First-principles data

crystal  symmetry  system  functional  remark  result
CuGaGe3  P3121  -  PBEsol  -  density of states within about 0.4 eV of the Fermi energy 0.387 states/eV per atom
WPt$_{6}$Ni  No. 123  -  PBEsol  -  density of states within about 0.4 eV of the Fermi energy 1.084 states/eV per atom; spin polarization near the Fermi level -13.75 %; largest single-site spin moment (m$_{max}$) 0.393 Bohr magnetons
ZrGa$_{2}$Al  No. 119  (100) surface plane, 3.9 Å thick film  HISS  -  vacuum work function 4.21 eV
InGa$_{5}$P$_{4}$As$_{2}$  No. 21  Si$_{\mathrm{Ga}}$ defect (site 1 of 3), 1 out of 10  r2SCAN  doubtful  substitutional energy 1.64 eV
YCoSi  P4/nmm  (100) surface, 3.9 Å film  PBEsol  -  vacuum work function 3.33 eV
SrIrCuZn  No. 160  (11$\bar{2}$0) surface plane, 4.3 Å thick film  HSE06  -  density of states within about 0.2 eV of the Fermi energy 0.402 states/eV per atom
ordered Sn$_{0.5}$Si$_{0.5}$O$_{2}$  No. 186  -  MACE-MPA-0 (machine-learned potential)  -  mean atomic volume 22.9 A^3/atom
CaMgO$_{2}$  -  (010) film, ≈9 Å thick, Mg → Cd substitution at the outermost Mg sites  HSEsol  -  IP 4.71 eV
Pd$_{5}$Sn  No. 67  -  BEEF-vdW  -  density of states within about 0.4 eV of the Fermi energy 0.793 states/eV per atom
φ-Mn$_{3}$Al$_{10}$  -  Zn$_{\mathrm{Mn}}$ defect, 1 out of 6  PBEsol  doubtful  net spin magnetization integrated over the cell 3.852 Bohr magnetons
TaNb$_{2}$W$_{2}$Mo  No. 38  (010) surface plane, 9.0 Å thick film  PBEsol  -  γ$_{surf}$ 2.97 J m⁻²
CaMn$_{2}$I$_{6}$  No. 162  -  r2SCAN+rVV10  -  largest single-site spin moment (m$_{max}$) 4.647 Bohr magnetons